Task: estimate the r2SCAN+rVV10 result for In2AlAsSe3 [Cm] (at 300 K).
Answer: phonon frequency at which cumulative κ_lat reaches 50% of the total 38 cm^-1 and phonon frequency at which cumulative κ_lat reaches 90% of the total 85 cm^-1

Task: estimate the r2SCAN result for α-CdSO4 [Pmn21] (at 300 K).
Answer: phonon frequency at which cumulative κ_lat reaches 50% of the total 60 cm^-1 and phonon frequency at which cumulative κ_lat reaches 90% of the total 152 cm^-1